Calculated properties

When Sr2Rh3IrGe4 in P-4m2 is calculated with r²SCAN, the states at the Fermi level per eV per atom of its element (Sr 4d) is 0.20, the states at the Fermi level per eV per atom of its element (Rh 4d) is 0.25, the states at the Fermi level per eV per atom of its element (Ir 5d) is 0.24, the states at the Fermi level per eV per atom of its element (Ge 4s) is 0.032 and the states at the Fermi level per eV per atom of its element (Ge 4p) is 0.19. We ran r²SCAN on BaZn₂GaSi in #107 and found that its mean Bader basin volume (Ba) is 25.1 Å³, its mean Bader basin volume (Zn) is 17.7 Å³, its mean Bader basin volume (Ga) is 21.2 Å³ and its mean Bader basin volume (Si) is 23.8 Å³. When NbPS in #71 is calculated with r²SCAN, the bulk modulus is 150 GPa. We ran r²SCAN on Ta8VGa2 in C2/m and found that its quadrupole coupling size (Ga) is 4.13 MHz and its highest NQR line (Ga) is 2.19 MHz. We ran r²SCAN on U₂Co₃Si in #194 and found that its plasma frequency is 2.92 eV, its rms Fermi velocity is 2.41 ×10⁵ m/s, its resistivity times mean free path is 16.3 ×10⁻¹⁶ Ω m², its lowest plasma frequency is 2.25 eV, its highest plasma frequency is 3.94 eV and its resistivity times mean free path along best axis is 10.9 ×10⁻¹⁶ Ω m². We ran r²SCAN on Y₅Rh₂Bi in #140 and found that its mean Bader charge (Y) is 1.40 e, its mean Bader charge (Rh) is -2.46 e and its mean Bader charge (Bi) is -2.06 e. When HfRh₄In₃ in #139 is calculated with r²SCAN, the colour CIELAB (L*) is 77, the colour CIELAB (a*) is 0.00, the colour CIELAB (b*) is 3 and the colour CIELAB (C*) is 3. When RbZn(HSeO₃)₂Br in #13 is calculated with r²SCAN, the field gradient Vzz (Se) is -38.8 ×10²¹ V/m², the field gradient's asymmetry (Se) is 0.33, the field gradient Vzz (Br) is 19.0 ×10²¹ V/m², the field gradient's asymmetry (Br) is 0.19, the quadrupole coupling size (Br) is 142 MHz and the highest NQR line (Br) is 71.4 MHz. We ran r²SCAN+U on K₂MoF₆ in #164 and found that its site moments (Mo) is 1.11 μB and its site moments (F) is 0.03 μB. We ran r²SCAN on Y₂MnSi₂ in #12 and found that its volume is 20.2 Å³/atom. When zinc monoarsenide in #8 is calculated with r²SCAN, the formation energy is -0.15 eV/atom. When Tutton salt Tl₂Mn(SO₄)₂·6H₂O is calculated with HSE06, the theoretical least direct gap is 4.96 eV and the theoretical band gap with spin-orbit coupling is 4.67 eV.